{"compound": "PtAg15", "space_group": "P-6m2", "system": "neutral Ag self-interstitial, 32-atom host supercell, Ag-rich regime", "method": "PBEsol", "formation energy [eV]": 3.94}
{"compound": "Ta4Mo3Ir", "space_group": "Pmmm", "system": "neutral vacant Ir site, 32-atom cell, chemical potentials of the pure elements", "method": "r2SCAN", "formation energy [eV]": 3.56}
{"compound": "Zr3Pd5", "space_group": "P4/mmm", "system": "neutral vacant Pd site (site 1 of 3), 32-atom host supercell, Zr-rich regime", "method": "HSE06", "remark": "doubtful: it includes the strain energy of another functional's geometry", "formation energy [eV]": 1.37}
{"compound": "Ca3Ag7Zn2", "space_group": "C2/m", "system": "neutral Ag-on-Ca antisite (20-fold site), 36-atom cell, from the pure elements", "method": "PBEsol", "formation energy [eV]": 1.43}
{"compound": "Ag9In2Bi", "space_group": "P4/mmm", "system": "neutral vacant In site, 24-atom cell, chemical potentials of the pure elements", "method": "PBEsol", "formation energy [eV]": 1.27}
{"compound": "Mo2SiGe3", "space_group": "Cm", "system": "neutral Ge vacancy (next to 5 Ge and 5 Mo), 36-atom cell, from the pure elements", "method": "r2SCAN", "formation energy [eV]": 1.81}
{"compound": "ZrCuSn", "space_group": "P31m", "system": "neutral vacant Sn site (6-fold site), 27-atom cell, chemical potentials of the pure elements", "method": "HSE06", "remark": "doubtful: it includes the strain energy of another functional's geometry", "formation energy [eV]": 2.77}
{"compound": "CaMg5Sc4", "space_group": "P4/mmm", "system": "neutral Sc on the Mg site (site 1 of 3), 40-atom cell, chemical potentials of the pure elements", "method": "PET-MAD-S 1.6 (machine-learned potential)", "formation energy [eV]": 0.54}
{"compound": "Pt4SSe4Te3", "space_group": "Pm", "system": "neutral Pt vacancy (site 3 of 4), 24-atom cell, from the pure elements", "method": "r²SCAN+rVV10", "formation energy [eV]": 2.76}
{"compound": "TiMnIrGe", "space_group": "F-43m", "system": "neutral vacant Ti site, 32-atom cell, chemical potentials of the pure elements", "method": "PBEsol", "remark": "doubtful", "formation energy [eV]": 3.33}
{"compound": "Y5AgZn2", "space_group": "Fmmm", "system": "neutral vacant Y site (15-fold site), 32-atom cell, chemical potentials of the pure elements", "method": "PET-OMat-S (machine-learned potential)", "formation energy [eV]": 1.85}
{"compound": "Zn4SeTe3", "space_group": "P3m1", "system": "neutral Te on the Se site, 32-atom cell, chemical potentials of the pure elements", "method": "HSE06", "remark": "doubtful: it includes the strain energy of another functional's geometry", "formation energy [eV]": 0.43}